| Crystal | Method | Remark | Result |
|---|---|---|---|
| bilayer MgGa2Se4 | r2SCAN+rVV10 | this method failed a lab check: work of separation | work of separation 0.249 J/m² |
| film of Au (110) [Fm-3m] on LaOS (111) [Cmce], coincidence cell 2 | r2SCAN+rVV10 | - | shortest distance across 2.49 Å; interface dipole 2.32 eV |